{"compound": "tetragonal Al3 Os2", "space_group": "I4/mmm", "system": "point defect Al_{i}", "method": "PBEsol + dilute-defect thermodynamics", "remark": "not checked against measurements; a host atom left its site as it relaxed", "effective defect formation energy in the stoichiometric compound at low temperature [eV]": 5.26}
{"compound": "Al3Li", "space_group": "Pm-3m", "system": "Li on Al's site", "method": "r2SCAN + dilute-defect thermodynamics", "remark": "not checked against measurements", "effective defect formation energy in the stoichiometric compound at low temperature [eV]": 0.25}
{"compound": "hexagonal Si3 Ti5", "space_group": "P63/mcm", "system": "point defect Si_{Ti}, 4d Wyckoff site of Ti", "method": "r2SCAN + dilute-defect thermodynamics", "remark": "not checked against measurements", "effective defect formation energy in the stoichiometric compound at low temperature [eV]": 3.53}
{"compound": "tetragonal Al2 Cu1", "space_group": "I4/mcm", "system": "point defect Al_{i}, displacing one Cu atom from its lattice site", "method": "r2SCAN + dilute-defect thermodynamics", "remark": "not checked against measurements", "effective defect formation energy in the stoichiometric compound at low temperature [eV]": 1.58}
{"compound": "cubic Co1 Si2", "space_group": "Fm-3m", "system": "point defect Si_{Co}", "method": "RPBE + dilute-defect thermodynamics", "remark": "not checked against measurements", "effective defect formation energy in the stoichiometric compound at low temperature [eV]": 0.54}
{"compound": "orthorhombic Al1 Zr1", "space_group": "Cmcm", "system": "point defect V_{Al}", "method": "RPBE + dilute-defect thermodynamics", "remark": "not checked against measurements; it's magnetic in only some functionals", "effective defect formation energy in the stoichiometric compound at low temperature [eV]": 2.01}
{"compound": "monoclinic Al8 Mo3", "space_group": "C2/m", "system": "point defect V_{Al}, Al sublattice 4i, first neighbor Mo, first-neighbor distance 2.55 Å, cell choice β = 101°", "method": "r2SCAN + dilute-defect thermodynamics", "remark": "not checked against measurements", "effective defect formation energy in the stoichiometric compound at low temperature [eV]": 1.96}
{"compound": "Al6Re", "space_group": "Cmcm", "system": "Re on Al's site, the 8g Al site", "method": "PBEsol + dilute-defect thermodynamics", "remark": "not checked against measurements", "effective defect formation energy in the stoichiometric compound at low temperature [eV]": 2.82}
{"compound": "tetragonal Al4 Ca1", "space_group": "I4/mmm", "system": "point defect Al_{i}", "method": "PBEsol + dilute-defect thermodynamics", "remark": "not checked against measurements", "effective defect formation energy in the stoichiometric compound at low temperature [eV]": 1.67}
{"compound": "tetragonal Al3 Ru2", "space_group": "I4/mmm", "system": "point defect Ru_{Al}, Wyckoff position 2a of Al", "method": "r2SCAN + dilute-defect thermodynamics", "remark": "not checked against measurements", "effective defect formation energy in the stoichiometric compound at low temperature [eV]": 1.78}
{"compound": "hexagonal Si2 Ta1", "space_group": "P6222", "system": "point defect Si_{i}", "method": "PBEsol + dilute-defect thermodynamics", "remark": "not checked against measurements", "effective defect formation energy in the stoichiometric compound at low temperature [eV]": 4.27}
{"compound": "orthorhombic Ca1 Si1", "space_group": "Cmcm", "system": "point defect V_{Si}", "method": "PBEsol + dilute-defect thermodynamics", "remark": "not checked against measurements", "effective defect formation energy in the stoichiometric compound at low temperature [eV]": 1.58}
{"compound": "Zr2Si", "space_group": "I4/mcm", "system": "Zr on Si's site", "method": "r2SCAN + dilute-defect thermodynamics", "remark": "not checked against measurements", "effective defect formation energy in the stoichiometric compound at low temperature [eV]": 3.49}
{"compound": "tetragonal Si3 W5", "space_group": "I4/mcm", "system": "point defect V_{Si}, Wyckoff position 4a of Si", "method": "PBEsol + dilute-defect thermodynamics", "remark": "not checked against measurements", "effective defect formation energy in the stoichiometric compound at low temperature [eV]": 0.93}
{"compound": "Al2Ti", "space_group": "Cmmm", "system": "interstitial Ti, with the a axis shorter than b", "method": "PBEsol + dilute-defect thermodynamics", "remark": "not checked against measurements", "effective defect formation energy in the stoichiometric compound at low temperature [eV]": 4.28}
{"compound": "NiAl", "space_group": "Pm-3m", "system": "Ni on Al's site", "method": "RPBE + dilute-defect thermodynamics", "remark": "not checked against measurements", "effective defect formation energy in the stoichiometric compound at low temperature [eV]": 0.60}